Calculations on a Be dopant on an Al site in B2 AlRu with r2SCAN meta-GGA (remark: not checked against measurements) yield an elastic dipole P, with P_ij = P δ_ij (positive for expansion of the host) of -6.2 eV.

With DD-r²SCAN, we obtain for N at a substitutional site in cubic C in Fd-3m, cubic (lowest-energy structure taken separately for each charge) a diagonal component of the isotropic elastic dipole tensor, P_11 = P_22 = P_33 (charge state +1, E_F at VBM, positive for lattice expansion) of -0.9 eV.

Calculations on interstitial Hf in diamond cubic Si in Fd-3m (in the lowest form on its migration path) with r2SCAN meta-GGA (remark: this method missed its lab check) yield a diagonal component of the isotropic elastic dipole tensor, P_11 = P_22 = P_33 (charge state +1, E_F at VBM, positive for lattice expansion) of 8.4 eV.

Calculations on Ge on Ni's site in B2 NiAl in Pm-3m with DFT (PBEsol) (remark: not checked against measurements) yield an elastic dipole P, with P_ij = P δ_ij (positive for expansion of the host) of 8.3 eV.